First-principles data

single tin atom substituted into the tungsten lattice 1.5 Å beneath the (100) face
functional: rev-vdW-DF2
height of Sn above the clean surface's top atoms: -0.92 Å
displacement of Sn from the lattice site: 0.56 Å
distance from Sn to the nearest W: 2.94 Å
Bader charge of Sn: -0.12 e
largest displacement of a host atom: 0.77 Å

gas-phase dissociation C6HF5 → C6HF4 (SMILES Fc1[c]cc(F)c(F)c1F) + F, parent molecule: pentafluorobenzene
functional: ωB97M-V//ωB97X-D3(BJ)
remark: not checked against measurements
bond dissociation energy at 0 K: 5.38 eV

cyclo[CH(CH3)CH2CH2CH2CH2]* on Al/Sc-terminated Al3Sc(111)
functional: detailed balance with unit sticking on optB88-vdW//rev-vdW-DF2
remark: the same calculation in rev-vdW-DF2 missed its lab check on binding energies
log10 of the desorption rate constant in s⁻¹ (200 °C): 9.8
log10 of the desorption rate constant in s⁻¹ (300 °C): 10.9
log10 of the desorption rate constant in s⁻¹ (400 °C): 11.6

adsorbate-free Ru (0001) facet, P atom (bonded to 3 H, and to Ru of the surface) of intact adsorbed PH3, coverage = 0.99/nm2
functional: r²SCAN on r²SCAN+rVV10 geometries
remark: at best metastable, as a reacted form is lower
Bader charge of P (ground state): 1.58 e
Bader charge of P (with the core hole, counting its charge): 0.26 e
adsorbate's gain of Bader electrons with the core hole (which overstates the charge transfer): 0.77